Calculated properties

Task: estimate the HSE06 result for Y on Hf's site next to interstitial H in HfO2 (Pca21) (charge +1, spin 1/2, about C1 symmetry, nucleus: Y with 8 O at 2.14 to 3.06 Å and 1 H at 2.75 Å, part of the defect, 2.39 Å from the atom with the most spin) (remark: the electron may be partly the host's own).
Answer: N↑ − N↓ in the atom's Voronoi cell -0.001 electrons and d-projected spin magnetization within the atom's PAW sphere -0.002 electrons